LDA predicts that BaSrB2O5 (space group P1) (remark: doubtful: it includes the strain energy of another functional's geometry) has a heat of formation of -3.09 eV/atom.

HSE06 predicts that AgTlTe (space group Cmcm) (remark: doubtful: it includes the strain energy of another functional's geometry) has a heat of formation of -0.28 eV/atom. Measurements on AgTlTe (Pnma) find a formation enthalpy of -62.8 kJ/mol (298 K, EMF).

PET-MAD-S 1.6 (machine-learned potential) gives SiTeS (space group I212121, No. 24) a heat of formation of -0.40 eV/atom.

PBEsol gives Ga4NP3 (space group R3m) a heat of formation of -0.27 eV/atom.

PBEsol gives Ba2Eu2InGa3Al4 (space group I4mm, No. 107) a heat of formation of -0.42 eV/atom.

PBEsol gives BaSrZn (space group F-43m) a heat of formation of 0.02 eV/atom.

TM predicts that BaSrAl4 (space group Imm2) (remark: doubtful: it includes the strain energy of another functional's geometry) has a heat of formation of -0.21 eV/atom.

LAK gives CaAg2GeS4 (space group I222, No. 23) (remark: doubtful: it includes the strain energy of another functional's geometry) a heat of formation of -0.86 eV/atom.